- bare tungsten(110), reaction Mo(NMe2)4 → C8H23MoN4* + H* (by C-H scission; Mo(NMe2)4 = tetrakis(dimethylamido)molybdenum) at a full inhibitor layer of butanethiol (bound by BuSH → C4H9* + S* + ½ H2; 2.7 per nm²), A = 1.48 nm² per cell: r²SCAN+rVV10 QTAIM charge of the reacting W atom at the transition state 0.31 e, QTAIM charge of the reacting C atom at the transition state 0.54 e, QTAIM charge of the reacting H atom at the transition state -0.29 e